Simulation summary

When calcium zirconium carbide (CaZr$_5$C$_3$) in P1 is calculated with r2SCAN, the heat of formation is -0.68 eV per atom. When gold gallium zirconium oxide (AuGaZrO$_4$) in C2/c is calculated with r2SCAN, the density is 7.77 g cm⁻³ and the atomisation energy per atom is 5.61 eV per atom.